α-cristobalite SiO₂(101) with a single-silanol density of 4.9 nm⁻², band of the O-C stretch of CH3 bonded to O (mixed with the skeletal bend at Si bonded to C and three O; 2 modes per cell) at the reacting site after the step O-H* + SiPh(OMe)3 → O-SiPh(OMe)2* + MeOH, cell area 1.6 nm² | r2SCAN+rVV10 (remark: such values missed their lab check in r2SCAN+rVV10; the product may have lower forms) | lowest harmonic frequency in the band 1079 cm⁻¹ | ν̃_harm of the band's highest-wavenumber component 1103 cm⁻¹ | harmonic frequency (E ⊥ surface) 1103 cm⁻¹ | harmonic vibrational frequency (E ∥ surface) 1086 cm⁻¹